formula, space group, functional, result
ZnRhCa, "Pnma, orthorhombic", r²SCAN, field gradient Vzz (Zn) 2.77 ×10²¹ V/m²; field gradient's asymmetry (Zn) 0.40; quadrupole coupling size (Zn) 8.17 MHz; highest NQR line (Zn) 2.38 MHz
Sn2AgMgBa, "I-4m2, tetragonal", r²SCAN, field gradient Vzz (Ba) 3.38 ×10²¹ V/m²; field gradient's asymmetry (Ba) 0.00; quadrupole coupling size (Ba) 19.3 MHz; highest NQR line (Ba) 9.64 MHz; field gradient Vzz (Mg) -0.78 ×10²¹ V/m²; field gradient's asymmetry (Mg) 0.00